First-principles data

Formula; Method; Remark; Result
oxygen vacancy in amorphous In–Ga–Sn–O (In:Ga:Sn = 1:1:1); DD-PBE0; "a learned potential made the glass; leaves out levels buried in the valence band; some of its traps are shallow in r2SCAN, and may ionise in a larger cell"; standard deviation over sites of the filled Kohn-Sham defect level (charge 0) 0.39 eV
V_O+H complex in a-InWO with In:W = 14:1; HSE06 (relaxed in HSE06); "a learned potential made the glass; not checked against measurements; leaves out levels buried in the valence band; some of its traps are shallow in r2SCAN, and may ionise in a larger cell"; standard deviation over sites of the filled Kohn-Sham defect level (charge -1) 0.34 eV
interstitial H in amorphous In-W oxide (In:W = 5:1); r2SCAN; "a learned potential made the glass; not checked against measurements; leaves out levels buried in the valence band"; standard deviation over sites of the filled Kohn-Sham defect level (charge -1, as a hydroxyl beside two trapped electrons) 0.21 eV
H_i in a-In-Si-O (In:Si = 5:1); HSE06 (relaxed in HSE06); "a learned potential made the glass; not checked against measurements; leaves out levels buried in the valence band; some of its traps are shallow in r2SCAN, and may ionise in a larger cell"; standard deviation over sites of the filled Kohn-Sham defect level (charge -1, as a hydroxyl beside two trapped electrons) 0.31 eV